HSE06+D3 predicts that SiCl₃ (R3̄) (at 2 GPa) has an average volume per atom of 25.9 Å3/atom.

DFT-PBEsol predicts that In₂Al₂N₃Sb (Pm) (+1.5% biaxial strain in the (100) plane) has an average volume per atom of 16.8 Å3/atom.

BEEF-vdW predicts that In₂AlAs₂Bi (Imm2) has an average volume per atom of 31.3 Å3/atom.

PET-MAD-S 1.6 (machine-learned potential) gives Au₂CuPd₂Sn (R3m) an average volume per atom of 17.5 Å3/atom.

DFT-PBEsol gives TeSe3O (P1) (+2% biaxial strain in the (010) plane) an average volume per atom of 24.7 Å3/atom.

PET-MAD-S 1.6 (machine-learned potential) predicts that RuZn₆ (Fm3̄m) has an average volume per atom of 14.9 Å3/atom.

OFR2 gives Ir₂Si₃ (P3̄m1) an average volume per atom of 14.5 Å3/atom.

DFT-PBEsol predicts that Y₄ZnGa₃ (P4/mmm) has an average volume per atom of 21.9 Å3/atom.

PET-OMAD-S+D3(BJ) (machine-learned potential) predicts that NaAsF₆ (R3̄) has an average volume per atom of 13.7 Å3/atom.

DFT-PBEsol gives Sc₂Sn (P6₃/mmc) an average volume per atom of 21.8 Å3/atom.

vdW-DF2 predicts that Mo₂RhPt (P4/mmm) has an average volume per atom of 16.3 Å3/atom.

DFT-r2SCAN predicts that Ga₇NP₆ (I4̄m2) has an average volume per atom of 18.8 Å3/atom.

DFT-HSE06 gives Au₈OF₆ (R3̄) an average volume per atom of 17.0 Å3/atom.

r²SCAN+rVV10 gives HfSnS₄ (P3m1) an average volume per atom of 22.8 Å3/atom.

DFT (LDA) predicts that Ni₄In₅Sn₃ (P4̄3m) has an average volume per atom of 18.5 Å3/atom.

DFT-r2SCAN gives In₄GaBSb₆ (C222) an average volume per atom of 30.9 Å3/atom.